monoclinic HfO2 (space group P21/c), Si on Hf's site next to Si on Hf's site, charge +1, C1 symmetry; RPBE at r2SCAN's lattice; mean Si–O distance (3 O neighbours) at the defect Si with the shorter distance to its nearest O, 96-site cell, 1 k-point 1.672 Å; average distance of 4 O neighbors from the defect's Si having the longer nearest-O distance, 96-site supercell with one k-point 1.764 Å
zinc oxide (ZnO), complex of a substitutional N impurity at the O site and a substitutional Si impurity at the Zn site (NO–SiZn), charge +1, Cs symmetry; r²SCAN; average distance between the defect Si atom and 3 neighboring O atoms 1.689 Å; N-Si bond distance at the defect site 1.690 Å; total magnetic moment (spin contribution) 0 μ_B
alpha-alumina, complex of a substitutional Si impurity at the Al site and a substitutional Zr impurity at the Al site (SiAl–ZrAl), charge 0, C3 symmetry; PBEsol at r2SCAN's lattice; average distance between the defect Si atom and 3 neighboring O atoms 1.732 Å